Computed values

[r²SCAN+rVV10] BaIn2Sb2 (barium indium antimonide) (R-3m): bulk modulus = 40 GPa
[DFT-r2SCAN] LiSbO3 (Pnna): bulk modulus = 116 GPa
[DFT-r2SCAN] Ni13Pt2 (P-1): bulk modulus = 203 GPa
[DFT-r2SCAN] B6As (Cmcm): bulk modulus = 191 GPa; vs experiment: B6As (rhombohedral (icosahedral)): bulk modulus 150 GPa (298 K, Vinet equation-of-state fit, up to 47 GPa, synchrotron X-ray diffraction)
[DFT-r2SCAN] Mn2Pt intermetallic (Cmcm): bulk modulus = 137 GPa
[DFT-r2SCAN] Ta2B (tantalum boride) (I4/mcm): bulk modulus = 261 GPa
[DFT-r2SCAN] Bi3HfIr4O14 (bismuth hafnium iridium oxide) (R-3m): bulk modulus = 219 GPa
[DFT-r2SCAN] MnRu3Si4 (Im-3m): bulk modulus = 273 GPa
[DFT-r2SCAN] ZnSiN2 (R-3m): bulk modulus = 260 GPa
[DFT-r2SCAN] YCuS2 (yttrium copper sulfide) (P3m1): bulk modulus = 80 GPa
[DFT-r2SCAN] Ca2ScOsO6 (calcium scandium osmium oxide) (P2_1/c): bulk modulus = 172 GPa
[DFT-r2SCAN] TiMo6Se2S6 (R-3): bulk modulus = 78 GPa